Computed values

Silicon at an interstitial site in wurtzite BeO was studied in r2SCAN with HSE06 band edges (remark: a lower state may be missing; a further charge may be stable), where its highest stable defect charge state equals 4 e and its q_min (lowest stable charge state) equals -4 e.

Within HSE06 on r2SCAN geometries, an O atom (bonded to 2 In and 2 Zn; 3.74 Å from the defect) at an O vacancy (charge +2; the missing O was bonded to 4 In; nearest metals In at 1.8 Å, In at 2.3 Å, In at 2.7 Å, In at 2.7 Å and In at 3.4 Å) in amorphous In-Zn mixed oxide with a molar In-to-Zn ratio of 1:1 (remark: such values missed their lab check; a learned potential made the glass; the structure isn't a minimum in HSE06; includes a lasting rearrangement of the glass; the sign means little, as η is near 1) is found to have a ¹⁷O quadrupole coupling C_Q (eQV_zz/h) of 4.04 MHz.

a single Ru adatom at an A step (with a square microfacet) of Pt(111) was studied in DFT (PBEsol) (remark: the adatom is metastable, as it's lower once it enters or rearranges the surface), where its energy change on moving from the terrace to the foot of the step equals -1.352 eV.

the gas-phase reaction Ru(C2H5)Cp(CO) + Si(OH)(CH3)(OSiH3)2 → RuH(OSi(CH3)(OSiH3)2)(C2H5)Cp(CO) (second reactant: a molecular model of a silanol beside a methyl; surface modeled: a low-k organosilicate) was studied in PBE0-D3(BJ)//ωB97X-D3(BJ) (remark: not checked against measurements), where its ΔH‡ (298 K, singlet path, vs. separated reactants) equals 73.7 kJ/mol.

a slab model of the monoclinic HfO₂ (110) surface (P21/c, free-standing, 8 cation layers) (38 Å² surface cell with 3 O chemisorbed on each side of the slab in a peroxide configuration) was studied in r2SCAN+rVV10 (remark: not checked against measurements), where its surface stress component parallel to the 5.25 Å lattice vector (positive = tensile) equals -3.30 N/m, its surface stress σs perpendicular to the 5.25 Å cell vector (negative if compressive) equals -1.64 N/m and its absolute in-plane shear surface stress parallel to the 5.25 Å cell edge equals 0.66 N/m.

polar orthorhombic (Pca21) HfO2 with La on 6.25% of the cation sites and compensating vacancies on 1.56% of the O sites ((111) film at -1% biaxial strain, one quasi-random Hf30La2O63 cell, single domain, axis 1 the long one and 3 along the polarization as counted from fluorite) was studied in DFT (r2SCAN) (remark: not checked against measurements), where its effective d33 of a film clamped by its substrate, along the film normal equals -5.04 pm/V.

A C atom (bonded to 3 H and C) of intact adsorbed EtOH on hydroxylated wurtzite ZnO(0001) (5.6 bridging OH/nm²) (adsorption density 0.92 nm⁻²) was studied in r2SCAN ΔSCF on r2SCAN+rVV10 geometries (remark: the slab has an unscreened polarization field; the slab's own field lowers the top's lines by roughly 0.2 eV against the substrate's; at best metastable, as a reacted form is lower; a bond of the surface opens), where its C 1s core-electron binding energy (CEBE) from the adsorbate-free substrate's vacuum level on a scale anchored to one measured line equals 288.67 eV.

An O atom (bonded to 1 In, 2 Ga and 1 Zn; 2.69 Å from the defect) at interstitial H (charge -1; as H on metal; nearest metals Zn at 1.7 Å, In at 1.9 Å, In at 2.8 Å, Zn at 3.0 Å and Zn at 3.2 Å) in amorphous In-Ga-Zn oxide (In:Ga:Zn = 3:1:2) was studied in DFT (r2SCAN) (remark: such values missed their lab check; a learned potential made the glass; usually not the lowest form at this charge; includes a lasting rearrangement of the glass), where its ¹⁷O quadrupole coupling C_Q (eQV_zz/h) equals -3.32 MHz and its ηQ equals 0.59.